First-principles data

Ru(0001) with 1 ML of H in fcc sites, surface Ru atom (bonded to 3 H and 9 Ru, and to In of the adsorbate; 0.1 Å above the adsorbate-free surface's top heavy atom) beside intact adsorbed InCl3, coverage 0.99 per nm²
functional: PBEsol ΔSCF on r2SCAN+rVV10 geometries
remark: its lab check passed, but had no case like this
Ru 3d5/2 binding energy (referenced to the Fermi level, calibrated to one measured line): 279.74 eV
ΔBE(Ru 3d5/2) vs. the substrate peak: -0.26 eV